Formula	Functional	Remark	Log10 of the forward rate constant in s⁻¹ (200 °C)	Log10 of the forward rate constant in s⁻¹ (300 °C)	Log10 of the forward rate constant in s⁻¹ (400 °C)	Log10 of the backward rate constant in s⁻¹ (300 °C, per site at unit coverages)	Log10 of the reaction probability per collision from the gas (300 °C)
decomposition of adsorbed Zn(C$_2$H$_5$)F to adsorbed ZnF and adsorbed C$_2$H$_5$ on the Mo(110) surface	harmonic transition-state theory on optB88-vdW//rev-vdW-DF2	the same calculation in rev-vdW-DF2 missed its lab check on barriers	12.2	12.3	12.4	5.0	0.0